First-principles data

| Crystal | Symmetry | System | Method | Result |
|---|---|---|---|---|
| LuO3Y | Pnma, orthorhombic | (001) plane strained biaxially by +1.5% | r2SCAN | first-shell Y bond distance (max.) 2.598 Å; strain along the (001) plane normal -1.225 % |
| LaMo2N6Y | Amm2, orthorhombic | (010) plane strained biaxially by -2.25% | r2SCAN | first-shell Y bond distance (max.) 2.467 Å; strain along the (010) plane normal 1.879 % |
| YAlO3 | Pnma | at 3 GPa | r2SCAN | first-shell Y bond distance (max.) 2.570 Å; dilatation ΔV/V -1.388 % |
| Y2ScInN4 | Pmm2 | - | r2SCAN | first-shell Y bond distance (max.) 2.462 Å |
| Ag2SSe3Y2 | Cm, monoclinic | at a pressure of 4 GPa | r2SCAN | first-shell Y bond distance (max.) 2.852 Å; dilatation ΔV/V -8.310 % |
| M'-O4TaY | - | (100) plane strained biaxially by +1% | r2SCAN | first-shell Y bond distance (max.) 2.562 Å; strain along the (100) plane normal -0.660 % |
| O4ScY | Cm, monoclinic | at a pressure of 6 GPa | HSE06 | first-shell Y bond distance (max.) 2.344 Å; dilatation ΔV/V -3.211 % |
| As3Cu2PY2Zn2 | Cm, monoclinic | (001) plane strained biaxially by +2% | r2SCAN | first-shell Y bond distance (max.) 3.551 Å; strain along the (001) plane normal -1.941 % |